Computed values

When In substituting for Pd in Ir2Pd [I4/mmm] (under -0.8% of biaxial strain in the (001) plane, 20% In) is calculated with WC, the density of states within about 0.4 eV of the Fermi level is 1.079 states/eV per atom.

We ran SCAN on trigonal Hf3Ru3BiAs2 [P3, no. 143] and found that its density of states within about 0.4 eV of the Fermi level is 0.448 states/eV per atom.